compound, space group, case, theory, result, experimental value
rhombohedral CsLuS2, R-3m, -, DFT (PBEsol), atomic volume 26.8 Å3/atom, -
hexagonal WMoSe2S2, P-6m2, "(4,4) superlattice", PBE+D3(BJ), c44 21.91 GPa; Poisson's ratio (Voigt–Reuss–Hill average) 0.203, -
trigonal SnSTe, P3m1, -, HSE06 hybrid DFT, calculated band-gap energy 0.00 eV, -
monoclinic TaSnSe4, P2/m, -, PBE+D3(BJ), atomic volume 24.2 Å3/atom, -
YCl, -, atomically thin sheet, DFT (PBE), density of states N(E) averaged over approximately EF ± 0.2 eV 1.577 states/eV per atom, -
orthorhombic PdFeCoNi, Pmmm, -, DFT (PBE), density of states N(E) averaged over approximately EF ± 0.4 eV 0.809 states/eV per atom; near-EF spin polarization -61.41 %; largest local magnetic moment (spin contribution) 2.896 Bohr magnetons, -
RuPd, R-3m, 1 + 1 superlattice, DFT (PBE), ρλ product along [001] 4.583 10⁻¹⁶ Ω m², -
orthorhombic Fe2Co2PdPtNi2, Pmmm, "(1,1) superlattice", revTPSS, total magnetic moment per atom 1.42 μ_B/atom, -
orthorhombic TiMo2RuC2, Imm2, -, rev-vdW-DF2, density of states N(E) averaged over approximately EF ± 0.4 eV 0.552 states/eV per atom, -
monoclinic SnGe3Se4, Pm, -, DFT (PBEsol), calculated density 5.828 g/cm^3; mean NN distance 2.676 Å; a-axis lattice constant 4.051 Å; b 8.011 Å; c-axis lattice parameter 5.731 Å; β (conventional cell) 91.61 deg, -
MoTe2, -, "sheet, two layers, turned 180°, Te over a hollow", CHGNet 0.3.0+D3(BJ) (machine-learned potential), binding energy per unit area between the two layers 0.602 J m-2, -
AlGaAs2, P3m1, 1 + 1 superlattice, DFT (PBE), atomic volume 23.6 Å3/atom, -
trigonal TaNbC, P3m1, -, DFT (PBE), a-axis lattice constant 3.128 Å; c-axis lattice parameter 4.972 Å; calculated density 11.27 g/cm^3; mean NN distance 2.195 Å; average bond length from Nb to its 3 closest atoms 2.198 Å, -
hexagonal MgPtTlSi, P6_3mc, -, PET-OMAD-S (machine-learned potential), ΔHf -0.33 eV per atom, -
InSe, -, sheet, PBE+D3, E_vac − E_VBM 6.00 eV, -
trigonal MnSnNP, P3m1, -, PET-OMat-S (machine-learned potential), ΔHf 0.08 eV per atom, -
rhombohedral Li2NbBiO6, R32, "(2,2) superlattice", DFT (PBE), calculated density 5.904 g/cm^3; mean NN distance 1.976 Å; a-axis lattice constant 5.302 Å; c-axis lattice parameter 28.54 Å; average bond length from Nb to its 6 closest atoms 2.001 Å; average bond length from Bi to its 6 closest atoms 2.127 Å, -
monoclinic Na2BiSbS3Te, Cm, "(3,3) superlattice", DFT (PBE), ΔHf -0.63 eV per atom, -
trigonal GaSbAl2N2As2, P3m1, "(1,1) superlattice", MACE-MPA-0 (machine-learned potential), c44 11.38 GPa, -
orthorhombic TiCoPtAl, Pmmm, -, DFT (PBEsol), ΔHf -0.69 eV per atom, -
AgCuIn2Se4, I-4, -, AM05, atomic volume 26.6 Å3/atom, -
hexagonal FeTe, P6_3/mmc, -, DFT (PBEsol), calculated band-gap energy 0.00 eV, -
BiSbSeTe2, -, "sheet, two layers, parallel, Te over Sb", HSE03, calculated smallest direct gap 0.838 eV, -
cubic BaZrO3, -, -, r2SCAN meta-GGA, calculated band-gap energy 3.66 eV, band gap = 5.3 eV (cubic perovskite)